Calculated properties

Within LAK on r2SCAN geometries, bulk GaN (P63mc) in which tin occupies 6.25% of the gallium positions (impurity density 2.7×10²¹ cm⁻³) (neutral dopants on a regular lattice, r2SCAN cell of the dopant-free crystal, SOC off) (remark: the same calculation in HSE06 missed its lab check; the Fermi level is uncertain) is found to have a Fermi level position above the VBM of 4.130 eV and an increase in the optical absorption threshold energy of 1.747 eV.

Within HSE06 on r2SCAN geometries, In2O3 (Ia-3) with Sn on 3.12% of the In sites (9.5×10²⁰ cm⁻³) (periodic array of neutral dopants, site beside 6 O, at the undoped r2SCAN lattice, site symmetry -3, no spin-orbit coupling) (remark: this method missed its lab check; another form is close in energy, and other methods may prefer it) is found to have a Fermi level position above the VBM of 3.663 eV, an increase in the optical absorption threshold energy of 1.088 eV, an optical m* for n-type carriers of 0.370 m_0 and an unscreened plasma frequency of 1.89 eV.

crystalline InGaZnO4 (R3m) containing 7.7×10²⁰ cm⁻³ of substitutional Zr on 6.25% of the Zn positions (host crystal with unmixed Ga and Zn layers at its undoped r2SCAN lattice constants, regularly spaced neutral dopants, without spin-orbit effects) was studied in DFT-r2SCAN (remark: the same calculation in HSE06 missed its lab check), where its Fermi level position above the VBM equals 3.193 eV, its increase in the optical absorption threshold energy equals 1.471 eV, its optical m* for n-type carriers equals 0.501 m_0 and its unscreened plasma frequency equals 2.05 eV.

SiGe (F-43m) with Sb on 3.12% of the Ge sites (7.3×10²⁰ cm⁻³) (ordered alloy, periodic array of neutral dopants, at the undoped r2SCAN lattice, no spin-orbit coupling) was studied in DFT-r2SCAN (remark: the same calculation in HSE06 missed its lab check), where its Fermi level position above the VBM equals 0.988 eV, its optical m* for n-type carriers equals 0.370 m_0 and its unscreened plasma frequency equals 1.65 eV.

Within HSE06 on r2SCAN geometries, cubic SiC (3C, F-43m) with 3.12% of the silicon atoms replaced by antimony (1.5×10²¹ cm⁻³) (neutral dopants on a regular lattice, r2SCAN cell of the dopant-free crystal, SOC off) (remark: this method missed its lab check) is found to have a Fermi level position above the VBM of 2.822 eV, an optical m* for n-type carriers of 0.361 m_0 and an unscreened plasma frequency of 2.40 eV.

β-Ga2O3:Nb (C2/m) with [Nb] = 1.6×10²¹ cm⁻³ (4.17% of the Ga sites) (neutral dopant in a periodic supercell, site coordinated by 6 O, undoped r2SCAN lattice parameters, Cs site symmetry, without SOC) was studied in TASK on r2SCAN geometries (remark: the same calculation in HSE06 missed its lab check; dopant states pin the Fermi level, so the carrier count is an estimate), where its Fermi level position above the VBM equals 4.558 eV and its increase in the optical absorption threshold energy equals 0.500 eV.

SiGe:Bi (F-43m, N_Bi = 2.2×10²⁰ cm⁻³, 0.926% of Si sites) (atomically ordered alloy, neutral dopants on a regular lattice, r2SCAN cell of the dopant-free crystal, SOC off) was studied in TASK on r2SCAN geometries (remark: the same calculation in HSE06 missed its lab check; the Fermi level is uncertain), where its Fermi level position above the VBM equals 1.207 eV.

Within TASK on r2SCAN geometries, crystalline silicon (Fd-3m) doped to 1.5×10²¹ cm⁻³ with substitutional bismuth (3.12 atomic percent) (neutral dopants on a regular lattice, r2SCAN cell of the dopant-free crystal, SOC off) (remark: the same calculation in HSE06 missed its lab check) is found to have a Fermi level position above the VBM of 1.283 eV, an optical m* for n-type carriers of 0.352 m_0 and an unscreened plasma frequency of 2.46 eV.

cubic SiC (3C, F-43m) with 3.7% of the silicon atoms replaced by arsenic (1.8×10²¹ cm⁻³) (neutral dopants on a regular lattice, r2SCAN cell of the dopant-free crystal, SOC off) was studied in DFT-r2SCAN (remark: the same calculation in HSE06 missed its lab check), where its Fermi level position above the VBM equals 2.409 eV, its optical m* for n-type carriers equals 0.386 m_0 and its unscreened plasma frequency equals 2.53 eV.

Within HSE06 on r2SCAN geometries, Te-doped GaN (P63mc, 2.08% of N sites substituted, 9.2×10²⁰ cm⁻³) (neutral dopants on a regular lattice, r2SCAN cell of the dopant-free crystal, SOC off) (remark: this method missed its lab check) is found to have a Fermi level position above the VBM of 4.098 eV, an increase in the optical absorption threshold energy of 1.066 eV, an optical m* for n-type carriers of 0.410 m_0 and an unscreened plasma frequency of 1.75 eV.

P63mc 4H-SiC with 2.78% As occupancy of the C sublattice (1.3×10²¹ cm⁻³) (charge-neutral periodic doping, hexagonal site bonded to 4 silicon atoms, cell fixed to the undoped r2SCAN lattice, dopant site symmetry 3m, no spin-orbit interaction) was studied in TASK on r2SCAN geometries (remark: the same calculation in HSE06 missed its lab check; another form is close in energy, and other methods may prefer it), where its Fermi level position above the VBM equals 3.062 eV, its optical m* for n-type carriers equals 0.433 m_0 and its unscreened plasma frequency equals 2.07 eV.

Within TASK on r2SCAN geometries, InP (F-43m) with S on 3.7% of the P sites (7.3×10²⁰ cm⁻³) (periodic array of neutral dopants, at the undoped r2SCAN+rVV10 lattice, no spin-orbit coupling) (remark: the same calculation in HSE06 missed its lab check; the band is ill-defined at some k-points; the Fermi level is uncertain; the sampled k-points may miss some valleys) is found to have a Fermi level position above the VBM of 2.544 eV and an increase in the optical absorption threshold energy of 0.811 eV.

Within LAK on r2SCAN geometries, In-site-doped In2O3 (Ia-3) with [Ge]/([Ge] + [In]) = 3.12% (9.5×10²⁰ cm⁻³) (r2SCAN cell dimensions of the dopant-free crystal, periodic neutral dopants on 6-coordinate sites with O ligands, local point group -3, spin-orbit effects excluded) (remark: the same calculation in HSE06 missed its lab check; another form is close in energy, and other methods may prefer it) is found to have a Fermi level position above the VBM of 2.986 eV, an increase in the optical absorption threshold energy of 1.085 eV, an optical m* for n-type carriers of 0.394 m_0 and an unscreened plasma frequency of 1.83 eV.

F-43m InP with [S_P] = 1.2×10²¹ cm⁻³ (6.25% of P sites) (neutral dopant repeated periodically, cell clamped at the dopant-free r2SCAN+rVV10 lattice, SO coupling ignored) was studied in TASK on r2SCAN geometries (remark: the same calculation in HSE06 missed its lab check; the band is ill-defined at some k-points; the sampled k-points may miss some valleys), where its Fermi level position above the VBM equals 2.589 eV, its increase in the optical absorption threshold energy equals 0.889 eV, its optical m* for n-type carriers equals 0.321 m_0 and its unscreened plasma frequency equals 2.30 eV.

Within TASK on r2SCAN geometries, InGaZnO4 (R3m) with Ge on 11.1% of the Ga sites (1.4×10²¹ cm⁻³) (crystal with Ga and Zn in separate layers, periodic array of neutral dopants, at the undoped r2SCAN lattice, no spin-orbit coupling) (remark: the same calculation in HSE06 missed its lab check) is found to have a Fermi level position above the VBM of 3.798 eV, an increase in the optical absorption threshold energy of 1.142 eV, an optical m* for n-type carriers of 0.471 m_0 and an unscreened plasma frequency of 2.00 eV.

Within TASK on r2SCAN geometries, SiC (polytype 4H, P63mc) with 7.6×10²⁰ cm⁻³ of N impurities at 1.56% occupancy of the C sublattice (neutral impurity under periodic boundary conditions, cubic-like (k) site surrounded by 4 Si, site-symmetry group 3m, cell held at the undoped r2SCAN lattice, without spin-orbit coupling) (remark: the same calculation in HSE06 missed its lab check; another form is close in energy, and other methods may prefer it; the Fermi level is uncertain) is found to have a Fermi level position above the VBM of 3.224 eV.

Within TASK on r2SCAN geometries, Si3Ge:Bi (P-4m2, [Bi] = 7.5×10²⁰ cm⁻³, 6.25% of Ge sites) (atomically ordered alloy, neutral dopants on a regular lattice, r2SCAN cell of the dopant-free crystal, SOC off) (remark: the same calculation in HSE06 missed its lab check; the sampled k-points may miss some valleys) is found to have a Fermi level position above the VBM of 1.123 eV, an optical m* for n-type carriers of 0.428 m_0 and an unscreened plasma frequency of 1.56 eV.

Within DFT-r2SCAN, crystalline InGaZnO4 (R3m) containing 7.7×10²⁰ cm⁻³ of substitutional Sn on 6.25% of the In positions (host crystal with unmixed Ga and Zn layers at its undoped r2SCAN lattice constants, regularly spaced neutral dopants, without spin-orbit effects) (remark: the same calculation in HSE06 missed its lab check) is found to have a Fermi level position above the VBM of 2.656 eV, an increase in the optical absorption threshold energy of 0.916 eV, an optical m* for n-type carriers of 0.396 m_0 and an unscreened plasma frequency of 1.63 eV.

Ge (Fd-3m) with Sb on 3.12% of the Ge sites (1.4×10²¹ cm⁻³) (periodic array of neutral dopants, at the undoped r2SCAN lattice, no spin-orbit coupling, conduction band edge taken at L) was studied in TASK on r2SCAN geometries (remark: the same calculation in HSE06 missed its lab check; the sampled k-points may miss some valleys), where its Fermi level position above the VBM equals 1.311 eV, its increase in the optical absorption threshold energy equals 0.655 eV, its optical m* for n-type carriers equals 0.194 m_0 and its unscreened plasma frequency equals 3.11 eV.

Nb-doped ZnO (P63mc, 2.08% of Zn sites substituted, 8.8×10²⁰ cm⁻³) (periodic array of neutral dopants, at the undoped r2SCAN lattice, site symmetry m, no spin-orbit coupling) was studied in LAK on r2SCAN geometries (remark: the same calculation in HSE06 missed its lab check; another form is close in energy, and other methods may prefer it; the Fermi level is uncertain), where its Fermi level position above the VBM equals 2.871 eV and its increase in the optical absorption threshold energy equals 1.585 eV.

bulk ZnO (P63mc) in which indium occupies 2.78% of the zinc positions (impurity density 1.2×10²¹ cm⁻³) (neutral dopants on a regular lattice, r2SCAN cell of the dopant-free crystal, SOC off) was studied in LAK on r2SCAN geometries (remark: the same calculation in HSE06 missed its lab check), where its Fermi level position above the VBM equals 2.493 eV, its increase in the optical absorption threshold energy equals 1.167 eV, its optical m* for n-type carriers equals 0.478 m_0 and its unscreened plasma frequency equals 1.84 eV.

Within TASK on r2SCAN geometries, diamond-structure Ge (Fd-3m) in which Sb replaces 0.463% of the atoms (N_Sb = 2.0×10²⁰ cm⁻³) (neutral dopants in a periodic supercell, undoped r2SCAN lattice parameters, without SOC, CBM taken at L) (remark: the same calculation in HSE06 missed its lab check; the sampled k-points may miss some valleys) is found to have a Fermi level position above the VBM of 0.978 eV, an increase in the optical absorption threshold energy of 0.292 eV, an optical m* for n-type carriers of 0.140 m_0 and an unscreened plasma frequency of 1.41 eV.

Within HSE06 on r2SCAN geometries, SiGe:P (F-43m, N_P = 7.3×10²⁰ cm⁻³, 3.12% of Ge sites) (atomically ordered alloy, neutral dopants on a regular lattice, r2SCAN cell of the dopant-free crystal, SOC off) (remark: this method missed its lab check) is found to have a Fermi level position above the VBM of 1.304 eV, an optical m* for n-type carriers of 0.372 m_0 and an unscreened plasma frequency of 1.65 eV.

Zr-doped β-Ga2O3 (C2/m, 2.5% of Ga sites substituted, 9.5×10²⁰ cm⁻³) (uncharged dopants in a regular array, each next to 6 oxygen atoms, r2SCAN lattice as before doping, SOC ignored) was studied in DFT-r2SCAN (remark: the same calculation in HSE06 missed its lab check), where its Fermi level position above the VBM equals 4.057 eV, its increase in the optical absorption threshold energy equals 1.098 eV, its optical m* for n-type carriers equals 0.437 m_0 and its unscreened plasma frequency equals 1.73 eV.